Simulation summary

compound; symmetry; functional; ΔE_f [eV atom⁻¹]
trigonal ordered TiSe0.5S0.5; P-3m1; DFT (r2SCAN); -1.41